Relaxed structures from a DFT study of these cases:
- bis(ethylcyclopentadienyl)ruthenium adsorbed on a full inhibitor layer of 1,3-diisopropylimidazol-2-ylidene (bound by IiPr → C9H15N2* + ½ H2; 1.7 per nm²) on bare TiN(100)
- bis(ethylcyclopentadienyl)ruthenium adsorbed on a full inhibitor layer of 1,3-diisopropylimidazol-2-ylidene (bound by IiPr → C9H15N2* + ½ H2; 1.7 per nm²), less one molecule per cell, on bare TiN(100)

They can include metastable forms and reference structures, such as a clean host or a free molecule. Learned potentials proposed many of the starting structures, and made any amorphous part.

A slab (C32H48N84RuTi80), relaxed in r2SCAN+rVV10 with the first 80 atoms held:
245
Lattice="13.3585 0 0 0 13.3585 0 0 0 27.5" pbc="T T F"
N 0 0 6
N 6.679 0 6
Ti 4.676 0.668 6
Ti 11.355 0.668 6
N 2.672 1.336 6
N 9.351 1.336 6
Ti 0.668 2.004 6
Ti 7.347 2.004 6
N 5.343 2.672 6
N 12.023 2.672 6
Ti 3.34 3.34 6
Ti 10.019 3.34 6
N 1.336 4.008 6
N 8.015 4.008 6
Ti 6.011 4.676 6
Ti 12.691 4.676 6
N 4.008 5.343 6
N 10.687 5.343 6
Ti 2.004 6.011 6
Ti 8.683 6.011 6
N 0 6.679 6
N 6.679 6.679 6
Ti 4.676 7.347 6
Ti 11.355 7.347 6
N 2.672 8.015 6
N 9.351 8.015 6
Ti 0.668 8.683 6
Ti 7.347 8.683 6
N 5.343 9.351 6
N 12.023 9.351 6
Ti 3.34 10.019 6
Ti 10.019 10.019 6
N 1.336 10.687 6
N 8.015 10.687 6
Ti 6.011 11.355 6
Ti 12.691 11.355 6
N 4.008 12.023 6
N 10.687 12.023 6
Ti 2.004 12.691 6
Ti 8.683 12.691 6
Ti 0 0 8.112
Ti 6.679 0 8.112
N 4.676 0.668 8.112
N 11.355 0.668 8.112
Ti 2.672 1.336 8.112
Ti 9.351 1.336 8.112
N 0.668 2.004 8.112
N 7.347 2.004 8.112
Ti 5.343 2.672 8.112
Ti 12.023 2.672 8.112
N 3.34 3.34 8.112
N 10.019 3.34 8.112
Ti 1.336 4.008 8.112
Ti 8.015 4.008 8.112
N 6.011 4.676 8.112
N 12.691 4.676 8.112
Ti 4.008 5.343 8.112
Ti 10.687 5.343 8.112
N 2.004 6.011 8.112
N 8.683 6.011 8.112
Ti 0 6.679 8.112
Ti 6.679 6.679 8.112
N 4.676 7.347 8.112
N 11.355 7.347 8.112
Ti 2.672 8.015 8.112
Ti 9.351 8.015 8.112
N 0.668 8.683 8.112
N 7.347 8.683 8.112
Ti 5.343 9.351 8.112
Ti 12.023 9.351 8.112
N 3.34 10.019 8.112
N 10.019 10.019 8.112
Ti 1.336 10.687 8.112
Ti 8.015 10.687 8.112
N 6.011 11.355 8.112
N 12.691 11.355 8.112
Ti 4.008 12.023 8.112
Ti 10.687 12.023 8.112
N 2.004 12.691 8.112
N 8.683 12.691 8.112
Ti 4.665 0.64 10.228
Ti 11.342 0.646 10.221
N 2.671 1.332 10.237
N 9.348 1.332 10.24
Ti 0.67 2.012 10.221
Ti 7.347 2.005 10.222
N 5.341 2.665 10.241
N 12.021 2.667 10.24
Ti 3.337 3.335 10.22
Ti 10.02 3.336 10.22
N 1.336 4.009 10.235
N 8.015 4.007 10.238
Ti 6.012 4.68 10.221
Ti 12.694 4.68 10.226
N 4.009 5.349 10.238
N 10.69 5.35 10.242
Ti 2.004 6.007 10.229
Ti 8.684 6.008 10.219
N 0.002 6.683 10.234
N 6.682 6.683 10.227
Ti 4.685 7.372 10.231
Ti 11.366 7.373 10.235
N 2.669 8.023 10.243
N 9.348 8.022 10.245
Ti 0.646 8.694 10.233
Ti 7.325 8.696 10.239
N 5.346 9.353 10.241
N 12.024 9.353 10.245
Ti 3.376 10.033 10.239
Ti 10.053 10.032 10.232
N 1.335 10.688 10.245
N 8.014 10.687 10.246
Ti 5.976 11.344 10.24
Ti 12.652 11.342 10.233
N 10.683 12.022 10.245
Ti 2.029 12.681 10.228
Ti 8.704 12.677 10.231
N 0.003 13.353 10.242
N 6.682 13.352 10.243
N 4.007 12.02 10.251
Ti 6.672 0.01 12.232
Ti 13.348 0.004 12.221
Ti 2.676 1.336 12.229
Ti 9.352 1.335 12.232
Ti 5.345 2.68 12.228
Ti 12.023 2.68 12.226
Ti 1.345 4.006 12.242
Ti 8.017 4.004 12.231
Ti 4.007 5.34 12.228
Ti 10.685 5.343 12.233
Ti 0 6.676 12.224
Ti 6.681 6.671 12.217
Ti 2.671 8.011 12.23
Ti 9.353 8.007 12.229
Ti 1.334 10.696 12.229
Ti 8.019 10.689 12.241
N 10.004 10.008 12.332
N 12.703 11.38 12.348
N 4.677 0.676 12.366
N 11.359 0.677 12.365
N 0.662 2.003 12.369
N 7.345 2.005 12.394
N 3.346 3.338 12.373
N 10.02 3.339 12.391
N 6.011 4.675 12.389
N 12.69 4.675 12.398
N 2.005 6.015 12.397
N 8.684 6.008 12.395
N 4.672 7.334 12.369
N 11.351 7.336 12.392
N 0.677 8.685 12.359
N 7.364 8.678 12.38
Ti 5.348 9.354 12.39
Ti 12.014 9.364 12.401
N 3.316 10.013 12.359
N 6.027 11.369 12.357
Ti 4.015 11.994 12.445
Ti 10.685 12.015 12.424
N 1.994 12.695 12.363
N 8.676 12.7 12.367
H 6.534 7.437 14.328
H 13.217 7.545 14.451
C 5.196 9.521 14.629
C 12.086 9.762 14.643
H 1.399 1.716 14.663
H 9.088 10.207 14.724
C 4.103 11.836 14.742
C 10.577 11.8 14.703
H 0.768 4.331 14.784
H 8.413 11.857 14.803
H 4.807 0.523 14.918
H 10.008 0.502 14.915
H 2.017 8.805 14.864
H 6.101 12.672 14.933
H 2.295 13.005 14.936
H 4.433 6.287 15.06
C 9.232 11.212 15.137
H 2.015 11.276 15.06
H 11.726 0.236 15.202
H 2.13 7.06 15.175
C 1.861 2.438 15.322
N 4.585 10.533 15.3
N 11.615 10.886 15.256
C 2.714 12.078 15.329
C 5.08 12.887 15.273
C 1.527 3.829 15.377
H 5.844 5.26 15.362
C 6.265 7.379 15.386
C 10.73 13.167 15.359
C 0.155 7.866 15.453
C 1.67 7.994 15.511
C 5.351 6.192 15.645
N 5.559 8.64 15.608
N 12.858 9.164 15.598
H 8.125 6.432 15.881
H 8.173 8.201 15.985
C 7.561 7.318 16.179
H 9.149 11.128 16.234
C 2.86 2.19 16.309
H 13.345 5.875 16.286
C 2.32 4.426 16.41
H 11.862 6.837 16.383
H 2.7 12.159 16.428
H 5.117 12.918 16.377
H 10.518 13.167 16.441
H 3.326 1.238 16.512
C 12.95 6.876 16.462
H 2.023 8.207 16.525
C 12.097 10.976 16.547
H 11.581 2.325 16.704
H 2.297 5.462 16.709
H 5.08 6.136 16.702
C 4.569 10.275 16.659
C 12.889 9.898 16.762
C 5.176 9.083 16.855
C 3.149 3.413 16.991
H 11.828 11.777 17.211
Ru 1.031 2.883 17.273
H 7.373 7.256 17.254
H 4.145 10.958 17.375
C 12.281 2.392 17.523
H 13.214 7.159 17.485
H 13.101 0.315 17.642
H 5.152 3.805 17.558
H 0.101 9.603 17.626
H 5.37 8.53 17.758
C 13.08 1.322 18.032
C 4.194 3.584 18.048
H 12.132 4.536 18.152
C 12.576 3.562 18.287
H 2.715 0.206 18.472
H 4.333 2.625 18.557
H 3.762 5.647 18.591
H 1.39 12.503 18.938
C 0.515 1.821 19.116
C 3.885 4.672 19.069
C 0.194 3.209 19.266
C 2.119 13.222 19.319
H 2.956 4.447 19.595
H 4.689 4.759 19.801
C 1.437 1.043 20.001
H 0.614 3.869 20.01
H 2.773 12.695 20.015
H 2.192 1.727 20.402
H 0.868 0.681 20.866
